DFT results

Q: What does HSEsol give for KCaBi in P4/nmm, tetragonal?
A: The calculated Eg^dir is 1.61 eV, the bandgap calculated with spin–orbit coupling (SOC) is 1.16 eV, the density is 4.00 g/cm^3 and the energy relative to competing phases is -52 meV atom⁻¹.

Q: What does r²SCAN give for Li5PdSb2 in Pn-3m, cubic?
A: The density is 4.79 g/cm^3, the energy relative to competing phases is 50 meV atom⁻¹, the E_coh is 2.80 eV per atom and the DOS(EF) is 0.29 per eV per atom.

Q: What does r²SCAN give for SrNd2O4 in Pnma, orthorhombic?
A: The average volume per atom is 16 Å^3/atom.

Q: What does HSE06 give for Cs5AuSe2 in Imm2, orthorhombic?
A: The E_form is -0.9 eV per atom.

Task: estimate the r2SCAN+rVV10 result for MgTiN2 in R-3m, rhombohedral.
Answer: net magnetization 0.0 μB per atom

Q: What does r2SCAN+rVV10 give for CsTaS3 in Cmc2_1, orthorhombic?
A: The average volume per atom is 28 Å^3/atom.

Q: What does HSE06 give for Na2Pd3Se4 in Fmmm, orthorhombic?
A: The calculated bandgap energy is 1.0 eV.

Task: estimate the r2SCAN+U result for BaSrCo2O6 in P-6m2, hexagonal.
Answer: density 5.77 g/cm^3 and energy relative to competing phases 20 meV atom⁻¹

In the lab, Sc2Zr5O13 (R-3) shows a density of 5420 kg/m³.
Task: estimate the PBE result for Sc2Zr5O13 in P1, triclinic.
Answer: density 5.37 g/cm^3, energy relative to competing phases 34 meV atom⁻¹ and E_coh 7.41 eV per atom

Task: estimate the r2SCAN+U result for CoB2O4 in Pc.
Answer: largest local moment 2.53 μ_B, magnetisation μ0M 0.00 T and ferromagnetic stabilization energy relative to the lowest competing magnetic order -7 meV per magnetic atom

Task: estimate the HSE06 result for KSnP in P-6m2.
Answer: calculated Eg^dir 1.41 eV

Measurements on SrF2 (Fm-3m) find a shear modulus of 34.6 GPa (fluorite, 300 K, Hill average of single-crystal constants, ultrasonic pulse) and a Young's modulus of 88 GPa (298 K).
Task: estimate the r²SCAN result for cubic SrF2 in Fm-3m, cubic.
Answer: elastic shear modulus 36 GPa and tensile modulus 92 GPa

Task: estimate the PBE result for gamma-TiFeH2 in Cmmm, orthorhombic (spin-restricted).
Answer: E_form -0.3 eV per atom

Q: What does r2SCAN+U give for Cs3V2Br9 in P6_3/mmc, hexagonal?
A: The average volume per atom is 35 Å^3/atom.

Q: What does r²SCAN give for cubic NiP2?
A: The net magnetization is 0.0 μB per atom.

Task: estimate the PBEsol result for ScRuSi in P-62m, hexagonal.
Answer: average volume per atom 15 Å^3/atom